Computed values

amorphous Si$_3$N$_4$ functionalized with NH$_2$ (4.3/nm²) and NH (4.3/nm²), etch step (*N)2(*NH)Si(NH2) + HF(g) + NH3(g) → (*N)2SiF(NH2)···*NH2 + NH3(g) (HF adding across the Si-N back bond (to *NH), with NH3 as the proton's relay), at the Si that starts bonded to N at 1.71, N at 1.71, N at 1.81 and N at 1.85 Å, 1.16 nm² cell
functional: transition-state theory on rev-vdW-DF2//r2SCAN+rVV10
remark: r2SCAN+rVV10 missed its lab check on barriers; a higher saddle may lie on the way; a lower path may exist; its edge-sharing tetrahedra may be unusually reactive; one patch of a glass that a learned potential made; one site of one small amorphous model; other bonds change too; the saddle covers only a later part of the step; the surface is metastable, as it has a lower form
log10 k (k in s⁻¹, reaction from the adsorbed state, 25 °C): -3.0
log10 k (k in s⁻¹, reaction from the adsorbed state, 250 °C): 3.6
log10 k (k in s⁻¹, reaction from the adsorbed state, 600 °C): 7.0

H-terminated Si(100)-(2×1) with one H per dimer atom, reaction Si-H* + Al(OMe)3 → Si-Al(OMe)2* + MeOH (ligand exchange on a hydrogen-ended surface), 1.18 nm² cell
functional: transition-state theory on HSE06-D3(BJ)//r2SCAN+rVV10 with a CCSD(T) cluster correction
remark: not checked against measurements; the products lie above the transition state
base-10 logarithm of the forward reaction rate constant (s⁻¹) from the adsorbed complex at 100 °C: -1.6
base-10 logarithm of the forward reaction rate constant (s⁻¹) from the adsorbed complex at 200 °C: 1.5
base-10 logarithm of the forward reaction rate constant (s⁻¹) from the adsorbed complex at 300 °C: 3.5
base-10 logarithm of the forward reaction rate constant (s⁻¹) from the adsorbed complex at 400 °C: 5.0

hydroxylated (101) face of α-cristobalite (SiO$_2$) bearing 4.9 Q³ silanols per nm², etch step (*O)3SiF + HF(g) + H2O(g) → (*O)2SiF2 + *OH + H2O(g) (HF breaking the Si-O back bond, with H2O as the proton's relay; biaxially strained by -4%), 1.50 nm² cell
functional: transition-state theory on HSE06-D3(BJ)//r2SCAN+rVV10 with a ωB97M-V cluster correction
remark: r2SCAN+rVV10 missed its lab check on barriers
log10 k (k in s⁻¹, reaction from the adsorbed state, 25 °C): -12.0
log10 k (k in s⁻¹, reaction from the adsorbed state, 250 °C): -1.8
log10 k (k in s⁻¹, reaction from the adsorbed state, 600 °C): 3.7

Ge(111), with one H on each top Ge atom, etch step (*Ge)2Ge(OH)2 + H2O(g) + H2O(g) → (*Ge)Ge(OH)3 + *GeH + H2O(g) (H2O breaking the Ge-Ge back bond, with a second H2O as the proton's relay; once the site has reacted with 1 H2O), 1.25 nm² cell
functional: transition-state theory on r2SCAN+rVV10
remark: this method missed its lab check on barriers
log10 k (k in s⁻¹, reaction from the adsorbed state, 25 °C): -16.6
log10 k (k in s⁻¹, reaction from the adsorbed state, 250 °C): -4.4
log10 k (k in s⁻¹, reaction from the adsorbed state, 600 °C): 2.1